First-principles data

| Formula | Symmetry | System | Functional | Remark | Result |
|---|---|---|---|---|---|
| LaLuAl2O6 | P4/mmm | - | DFT-PBEsol | - | hole conductivity effective mass (directional harmonic mean) 0.804 m_e; energy relative to the composition-weighted average of LaAlO3 and LuAlO3 in their Pm-3m forms 5.253 meV per atom |
| CoBa2Si2O7 | C2/c | neutral point defect V_Ba, 24-atom cell | r²SCAN+rVV10 | - | net magnetic moment of the simulation cell (spin only) 8 μB; largest local magnetic moment (spin contribution) 2.943 μB |
| Hg3CdSeTe3 | Amm2 | neutral point defect Hg_Se, 32-atom cell, from the pure elements | r²SCAN+rVV10 | - | defect formation energy 1.70 eV |
| SnHgAg2STe3 | Cm | point defect Ga_Hg, 1 in 4 | DFT-r2SCAN | - | cell parameter a 8.748 Å; b 9.014 Å; length of lattice vector c 7.677 Å; average bond length at the dopant site (4 nearest neighbors) 2.591 Å; change in average atomic volume -0.566 % |
| Cr5V3 | Cmmm | point defect Mn_V (site 1 of 2), 1 in 12 | DFT-HSE06 | - | substitutional energy 1.66 eV |
| Ga3Fe5 | Cmmm | - | BEEF-vdW | - | electronic density of states near the Fermi level (within about 0.4 eV) 0.819 states/eV per atom; degree of spin polarisation around EF -54.58 %; largest local magnetic moment (spin contribution) 2.166 μB |
| HgCd2S2Se | I-4m2 | point defect As_S, 1 in 10 | DFT-r2SCAN | doubtful | net magnetic moment of the simulation cell (spin only) 0.258 μB; largest local magnetic moment (spin contribution) 0.049 μB |
| WHfO4 (100) surface | Cmmm | 13.5 Å film | OFR2 | - | E_vac − EF 4.43 eV |
| MnSrCs2Br6 (10-10) surface | P-3m1 | 6.7 Å film | DFT-PBEsol | - | total magnetic moment per atom 0.50 μB/atom |
| ReKBr6 | R-3 | point defect Mn_Re, 1 in 4 | r²SCAN+SOC | - | maximum absolute local orbital moment 0.105 μB |
| Sc6As3PS2 | C2/m | neutral Sc interstitial, 36-atom cell, from the pure elements | PET-MAD-S 1.6 (machine-learned potential) | - | defect formation energy 4.23 eV |
| Co7Ti4Ge6 | Im-3m | neutral point defect V_Ge, 34-atom cell, from the pure elements | DFT-r2SCAN | doubtful: it includes the strain energy of another functional's geometry | defect formation energy 2.68 eV |